DFT results

We ran optB86b-vdW on r2SCAN geometries on dissolved Na in IrO2 [P42/mnm] (rich limits set by the pure elements or spontaneous vacancies, ignoring other compounds) (remark: the same calculation in r2SCAN missed its lab check; this route is in doubt) and found that its Ir-rich equilibrium activation enthalpy of diffusion via V_Ir, with its most stable site as the zero of energy is 6.89 eV and its equilibrium activation energy for diffusion by the Ir vacancy mechanism, relative to its most stable site (O-rich limit) is 4.05 eV.